{"formula": "β-Si3N4(0001) surface terminated with 6.0 OH nm⁻² and 6.0 NH nm⁻²", "case": "reaction O-H* + MoO2Br2 → O-MoOBr2(OH)*, cell footprint 1.50 nm²", "xc": "HSE06-D3(BJ)//r2SCAN+rVV10", "remark": "not checked against measurements; the slab has a lower form", "ΔE, separated reactants → adsorbed products [eV]": -0.65}
{"formula": "single gas-phase pair of neutral Ag and Tl atoms", "case": "zero of energy at infinitely separated atoms, lowest electronic state obtained", "xc": "scalar-relativistic MP2", "remark": "not checked against measurements", "E_int at R = 0.9 Å [eV]": 503.5, "E_int at R = 1 Å [eV]": 322.3, "E_int at R = 1.1 Å [eV]": 208.9}
{"formula": "Rh (rhodium metal)", "sg": "Fm-3m, No. 225", "case": "rhodium vacancy at the edge dislocation with b = 1/2⟨110⟩, Burgers vector b = 1/2⟨110⟩, ξ = ⟨112⟩, glide on (111), linear defect density of 1 per 9.3 Å", "xc": "RPBE on PBEsol geometries", "remark": "the same calculation in r2SCAN missed its lab check in other metals", "dislocation binding energy E_b (E_b > 0 means attraction) [eV]": 0.68}
{"formula": "polar orthorhombic (Pca21) Hf0.5Zr0.5O2 with Ce on 6.25% of the cation sites", "case": "film orientation (001), 0% biaxial strain, Hf15Zr15Ce2O64 simulation cell, one quasi-random structure", "xc": "r2SCAN+rVV10", "theoretical density [g/cm^3]": 8.168, "effective frequency of the polar lattice vibrations [1/cm]": 301}